First-principles data

The reaction Zr* + PMe3(g) → Zr(PMe3)* at a top Zr atom (originally bonded to 6 F) on a-ZrF4 (surface unit cell of 1.39 nm²) was studied in HSE06-D3(BJ)//r²SCAN+rVV10 (remark: not checked against measurements; one site of one small amorphous model), where its reaction energy of the ligand uptake step equals -1.54 eV. Within LDA, anatase TiO2 co-doped with 1 Dy substituting for Ti and 1 interstitial H per 16 formula units (most stable of the configurations tested, unstressed P1 structure, axes as in ideal anatase with a ≤ b, single-domain constant-strain values at 0 K) (remark: the same calculation in r2SCAN+rVV10 missed its lab check; functionals disagree on whether it's polar; the cell is polar, so this may be a frozen ferroelectric's response) is found to have a relative permittivity εr in the a direction from the D–E chord between ±1 MV/cm of 53.4, an induced polarization along the a axis at 1 MV/cm for the stiffer field polarity of 4.08 μC/cm2, an energy storage density (ESD) at 1 MV/cm in the stiffer of the ±a directions of 2.03 J/cm³, a P(1 MV/cm) − P(0) along a in the softer sense of 5.20 μC/cm2 and an a-axis stored energy density U at 1 MV/cm for the softer polarity of 2.70 J/cm³. NH3(ads) → NH2(ads) + H(ads) on Ru(0001) with 1.3 nm⁻² of preadsorbed hexafluoroacetylacetonate (1.59 nm² cell, hfac: hexafluoroacetylacetonate) was studied in harmonic transition-state theory on RPBE//rev-vdW-DF2 (remark: any barrier to entering the layer is left out), where its log10 of the reactive sticking coefficient at 300 °C, neglecting site blocking by the layer equals -7.4. HCHO(ads) → CH2(ads) + O(ads) on Rh(111) with 1.3 nm⁻² of preadsorbed hexafluoroacetylacetonate (1.57 nm² cell, hfac: hexafluoroacetylacetonate) was studied in harmonic transition-state theory on r²SCAN+rVV10//rev-vdW-DF2 (remark: the same calculation in rev-vdW-DF2 missed its lab check on clean surfaces' barriers; the slab's lower magnetic state isn't used), where its base-10 logarithm of the forward reaction rate constant in s⁻¹ at 200 °C equals 1.5, its base-10 logarithm of the forward reaction rate constant in s⁻¹ at 300 °C equals 3.6, its base-10 logarithm of the forward reaction rate constant in s⁻¹ at 400 °C equals 5.1 and its log10(k_rev/s⁻¹) at 300 °C, per site at unit coverages equals -0.1. Within DD-r²SCAN, N_{O} in hafnium zirconate (#7) (at an O site coordinated by 2 Hf and 1 Zr (mean distance 2.11 Å), magnetic moment 1 μB in charge state +2 and 0 μB in charge state +1, metastable configuration in charge state +1) is found to have a (2+/1+) thermodynamic transition level above the valence band edge of 2.57 eV and a (2+/1+) thermodynamic transition level below the conduction band edge of 3.76 eV. Within RPBE on r²SCAN geometries, Ge_{i} in tantalum(III) nitride (#187) (remark: not checked against measurements; it pushes an atom of N off its site) is found to have a heat of solution of Ge from bulk germanium of 9.53 eV. B_{i} in cobalt monosilicide (#198) (ground-state configuration, B adjacent to 3 Si and 4 Co) was studied in r2SCAN, where its closest B-Si contact equals 1.95 angstrom, its closest B-Co contact equals 1.98 angstrom and its shortest distance from B to any Si site of the undistorted host lattice equals 1.64 angstrom. Zr_{Al}-Mg_{Al} in wurtzite aluminium nitride (q = +1, S = 1/2, approximate Cs symmetry) was studied in r²SCAN on HSE06 geometries, where its total spin population on the Al atoms equals -0.01 electrons, its total spin population on the Mg atoms equals 0.02 electrons, its total spin population on the N atoms equals 0.98 electrons and its total spin population on the Zr atoms equals 0.00 electrons. Within LAK on r²SCAN geometries, an O atom (bonded to 1 In and 2 Ga; to 1 In and 3 Ga without the defect; 2.46 Å from the defect) at an O vacancy (charge +2; the missing O was bonded to 1 In and 2 Ga; nearest metals Ga at 2.5 Å, In at 2.7 Å, In at 3.4 Å, Ga at 3.6 Å and Ga at 3.7 Å) in a-In-Ga-O (cation ratio In:Ga = 1:5) (remark: such values missed their lab check; a learned potential made the glass; includes a lasting rearrangement of the glass) is found to have a ¹⁷O quadrupolar coupling constant C_Q of 5.01 MHz. the surface reaction CH3OH* → CH3* + OH* on Ir(211) precovered with 1.6 (Cp)/nm² (1.82 nm² surface supercell) was studied in harmonic transition-state theory on optB88-vdW//rev-vdW-DF2 (remark: the same calculation in rev-vdW-DF2 missed its lab check on clean surfaces' barriers), where its base-10 logarithm of the forward reaction rate constant in s⁻¹ at 200 °C equals -2.2, its base-10 logarithm of the forward reaction rate constant in s⁻¹ at 300 °C equals 0.5, its base-10 logarithm of the forward reaction rate constant in s⁻¹ at 400 °C equals 2.3, its log10(k_rev/s⁻¹) at 300 °C, per site at unit coverages equals -9.1 and its log10 of the reactive sticking coefficient at 300 °C, neglecting site blocking by the layer equals -9.2. A W atom (bonded to 5 Se at 2.49 to 2.53 Å and 2 W at 3.09 to 3.11 Å; 2.5 Å from the defect's centre; 3.1 Å into the monolayer WSe2 from the other interface) at a Se vacancy (charge 0; 1.6 Å into the monolayer WSe2 from the interface) in a stack of a-HfO2 on monolayer WSe2 was studied in HSE06 ΔSCF on HSE06+D3(BJ) geometries (remark: atoms' shifts narrowly missed their lab check; one small model of the interface), where its W 4f core-level shift vs. the average line in pristine monolayer WSe2 equals 0.10 eV. Within RPBE on rescaled r²SCAN geometries, N bound to the B vacancy in hafnium diboride (#191) (N coordinated by 2 B, vacancy formation energy included, N from NH3 releasing H2, removed B referenced to elemental B) (remark: not checked against measurements) is found to have a dissolution energy neglecting zero-point vibrations of 4.80 eV and an impurity solution energy after r2SCAN zero-point correction of 4.37 eV. The etch step *OH + *OH → *O + H2O(g) (H2O forming from OH and a neighbouring OH; once the site has reacted with 2 HBr) on clean NiO(100) (surface unit cell of 1.38 nm²) was studied in ωB97M-V//r²SCAN+rVV10 (remark: not checked against measurements; no Hubbard U; other bonds change too; the initial surface may have a lower form), where its overall reaction energy to the desorbed products equals 1.34 eV. Within r²SCAN with HSE06 band edges + a polaron self-interaction correction, Pd_{Pb} in lead zirconate titanate 50/50 (#160) (substitutional 3a site bonded to 9 O, mean bond length at the site 2.77 Å, chemical-potential limit that minimises the formation energy, μ_Pd − μ_Pd(elemental) = 0 eV, μ_Pb − μ_Pb(elemental) = -1.25 eV) (remark: a lower state may be missing; not checked against measurements) is found to have a defect formation energy of the +1 charge state for EF at the valence band edge of 0.35 eV. an O dangling bond (backed by one Si) with added H near the interface of amorphous SiO2 on monolayer MoS2 (0.5 Å into the amorphous SiO2 from interface 1) was studied in r²SCAN+rVV10 (remark: one site in one model; includes a wider rearrangement of the stack; the defect moves or rebonds away from this site; a lower structure may be missing; the same calculation in HSE06 missed its lab check), where its binding energy of H relative to a free H atom (positive if bound), charge state 0 before and after binding equals 5.02 eV and its binding energy (positive if bound) relative to a free H atom, Fermi level at the VBM of monolayer MoS2 equals 4.24 eV. the aqueous cleavage of the Al-O bond of [Al(OH)3-OSi(OH)3]⁻ (a cluster model of a silicate of Al) by water (3 further explicit waters, in pure water, hydrolysis) was studied in ωB97M-V/SMD//B3LYP-D4 (remark: this method missed its lab check; includes the metal's uptake of water; the metal may hold too few waters; forms with a further bridge, which can be much lower, were left out), where its ΔE_elec(TS, Al–O cleavage) vs. separated reactants equals -5.0 kJ/mol.